CH3C(C)(CH3)NH2 adsorbed on Rh(111) was studied in r2SCAN+rVV10//rev-vdW-DF2 (remark: the same calculation in rev-vdW-DF2 missed its lab check; the slab's lower magnetic state isn't used), where its formation energy relative to CH4(g), NH3(g) and H2(g) equals 2.34 eV.
Within HSE06, dual cation-doped m-Hf0.5Zr0.5O2 (P21/c) with Al on 12.5% and Ce on 6.25% of cation sites and charge-compensating vacancies on 3.12% of O sites (σ = 0, single SQS configuration, Hf13Zr13Al4Ce2O62) is found to have an average clamped static dielectric constant of 19.0, a smallest principal value of ε_r^S (static) of 16.6, an ε_2^S (static, ε_1^S ≤ ε_2^S ≤ ε_3^S, principal values) of 19.1 and a maximum principal value of the clamped static dielectric tensor (constant strain) of 21.4.
the dissociation of adsorbed CH3CH2CH2 into adsorbed CH3CH2CH and H on the Al/Sc-terminated Al3Sc(111) surface was studied in rev-vdW-DF2 (remark: not checked against measurements), where its ΔE_rxn (species adsorbed separately) equals -0.35 eV.
Within LDA on r2SCAN geometries, shear displacement of 1/2[1-11] across the (110) slip plane in cubic RuTi (space group Pm-3m) (remark: not checked against measurements) is found to have an unstable stacking energy, atoms relaxed laterally as well as along the fault normal of 1665 mJ/m².
gaseous CoCl(CO)3 (name: tricarbonylchlorocobalt) was studied in ωB97X-D3(BJ) (remark: a ground state's spin is unsure), where its internuclear separation R(Co–Cl) equals 2.157 Å, its central atom–ligand distance d(Co–C) equals 1.920 Å, its C–Co–C angle equals 100 degrees and its θ(C–Co–Cl) equals 118 degrees.
the capture of a free electron by vapor-phase MnCl(CO)2 with dissociation to MnCl(CO)⁻ + CO was studied in B2GP-PLYP-D3(BJ)//ωB97X-D3(BJ) (remark: not checked against measurements; spin-contaminated), where its thermochemical threshold at 0 K equals -0.37 eV.
Within HSE06, 4H-silicon carbide (4H phase, carbon k position) is found to have a distance between C and its 4 nearest Si neighbours of 1.88 Å and a C–Si bond-stretching stiffness for each of the 4 Si atoms closest to C of 10.6 eV/Å².
An In atom occupying a Hf lattice site (InHf) in 1T-hafnium disulfide (space group P-3m1) (Δμ_i = 0 for all elements, relative to the elemental phases) was studied in HSE06 (remark: a hybrid suits this metal reservoir poorly; not checked against measurements), where its defect formation energy with E_F halfway between the VBM and CBM equals 4.39 eV, its defect charge state q (E_F at midgap) equals -1 e and its formation energy at the VBM for charge state -1 equals 5.30 eV.